Calculated properties

r2SCAN gives Y4MgAg3 in Pmmm an elastic shear modulus of 28.0 GPa, an elastic modulus of 73.1 GPa, a ν of 0.31, a ρ_calc of 5.93 g/cm3, a bulk modulus under hydrostatic loading of 62.7 GPa and an A^U of 0.42.
r2SCAN predicts that Sr4Pd2Cu in Cm has an E_f of -0.4 eV per atom.
r2SCAN+rVV10 predicts that Ba2SrInO in P4/mmm has an elastic modulus c11 of 63.8 GPa, an elastic modulus c12 of 17.9 GPa, an elastic modulus c13 of 28.8 GPa, an elastic modulus c33 of 72.7 GPa, an elastic modulus c44 of 24.3 GPa and an elastic modulus c66 of 22.0 GPa.
r2SCAN+rVV10 predicts that Cu3MoTe4 in P-43m has a site-resolved magnetic moment (Mo) of 0.78 μ_B.
r2SCAN+rVV10 gives Pa2SnS6 in C2/c an electron band mass of 9.40 m0.
r2SCAN+U gives FeAl2TeO8 in Cmmm a bulk/shear modulus ratio of 1.57, a longitudinal speed of sound of 8.83 km/s, a transverse elastic wave velocity v_t of 5.18 km/s, a Debye sound velocity v_D of 5.74 km/s, a θ_Debye of 807 K and a κ_ph,min of 2.4 W m⁻¹ K⁻¹.
r2SCAN+U+rVV10 gives CsMn2PdBr8 in P-1 an average QTAIM atomic volume of Cs of 37.2 Å^3, an average QTAIM atomic volume of Mn of 14.9 Å^3, an average QTAIM atomic volume of Pd of 15.5 Å^3 and an average QTAIM atomic volume of Br of 34.6 Å^3.
r2SCAN+rVV10 predicts that NaTlPb2Cl6 in R3 has an energy offset between the first and second valence bands of 0.40 eV.